DFT results

formula & space group & functional & magnetic moment [Bohr magnetons per atom] \\
\hline
tetragonal BeAl$_{2}$SiN$_{4}$ & I$\bar{4}$2m, No. 121 & r2SCAN meta-GGA & 0.00 \\
cubic Ba$_{6}$ThO$_{8}$ & Fm$\bar{3}$m, No. 225 & HSE06 hybrid DFT & 0.00 \\
hexagonal Hf$_{4}$GaC$_{3}$ & P6$_{3}$/mmc, No. 194 & r2SCAN meta-GGA & 0.00 \\
monoclinic LiCu$_{6}$Zn$_{3}$ & P2$_{1}$/m, No. 11 & r2SCAN meta-GGA & 0.00 \\
PtHf23N12 & Pmm2 & r2SCAN meta-GGA & 0.00 \\
rhombohedral BiGeTe$_{3}$ & R$\bar{3}$, No. 148 & r2SCAN+D4 & 0.00 \\
tetragonal PdSi$_{15}$C$_{16}$ & I$\bar{4}$2m, No. 121 & r2SCAN meta-GGA & 0.00 \\
Mg4Se3S & R3m & r2SCAN+rVV10 & 0.00 \\